Crystal & Space group & System & Theory & Remark & Result \\
\hline
cubic SrTiO3:La (Pm-3m) with La_Sr on 3.7% of Sr sites, 6.2×10²⁰ cm⁻³ & - & neutral dopants arranged periodically, fixed undoped r2SCAN cell, without spin-orbit interaction & LAK on r2SCAN geometries & not checked against measurements; forms that distort the whole host were lower & energy shift upon doping of the lowest component of the split valence band maximum -0.095 eV; spectral weight in the lowest-energy level arising from valence band edge splitting 8 %; energy of the second-lowest VBM-derived level in the doped crystal relative to the undoped VBM -0.031 eV; spectral weight of the second-lowest sublevel of the split valence band edge 91 % \\
4H-SiC & P63mc & B on C's site next to Be on Si's site, in its lowest form at each charge & hybrid DFT (HSE06) & the pair may not be bound; not checked against measurements & charge-state transition level (2-/3-) referenced to the VBM 3.06 eV; pressure coefficient of the energy separation from the VBM up to the (-2/-3) level 4 meV/GPa; ∂(E_CBM − ε(-2/-3))/∂P -2 meV/GPa \\